Simulation summary

## rutile SnO2, titanium on the tin site (Ti_Sn), charge +1, spin 1/2, about C2v symmetry, nucleus: Sn with 6 O at 2.06 to 2.09 Å, 4.2 Å from the atom with the most spin, mean of 4 alike
DD-PBE0 on HSE06 geometries results
remark: the isotropic part lacks core polarization
isotropic ¹¹⁹Sn hyperfine coupling a: 7.90 MHz
axial ¹¹⁹Sn hyperfine coupling b (A∥ = a + 2b): -0.36 MHz